Calculated properties

formula & space group & method & result & lab value \\
\hline
Na$_2$O & P4/nmm, no. 129 & r²SCAN & density 2.52 g/cm³; energy above competing phases 107 meV/atom; cohesive energy 2.91 eV/atom & Na2O (Fm-3m): cohesive energy = 210.3 kcal/mol (experimental atomization energy per formula unit); Na2O (fluorite, Fm-3m): density = 2.39 g/cm³ (X-ray) \\
Mg4PdPt & I4/mcm & PBE & density 5.60 g/cm³; energy above competing phases 46 meV/atom; cohesive energy 3.13 eV/atom; states at Fermi level 0.35 per eV per atom & - \\
NiO$_2$H & Pmn2$_1$, no. 31 & r²SCAN+U+rVV10 & density 5.20 g/cm³; states at Fermi level 0.184 per eV per atom & NiO2H (β): density = 4.62 g/cm³ (powder, X-ray diffraction) \\
K$_3$NCl$_6$ & C2/m, no. 12 & r²SCAN & density 1.89 g/cm³; energy above competing phases 14 meV/atom; cohesive energy 2.89 eV/atom & - \\